Calculations on Sr on Zr's site next to a vacancy of O in monoclinic ZrO2 in P21/c (charge +1, spin 1/2, on the O site with 3 Zr at a mean 2.09 Å, about C1 symmetry, nucleus: Zr with 7 O at 2.03 to 2.26 Å, 2.17 Å from the atom with the most spin) with PBEsol on HSE06 geometries (remark: this charge is never the stable one; the isotropic part is numerically unsure by about 3 MHz; the isotropic part lacks core polarization) yield a ⁹¹Zr isotropic hyperfine coupling constant of 0.38 MHz.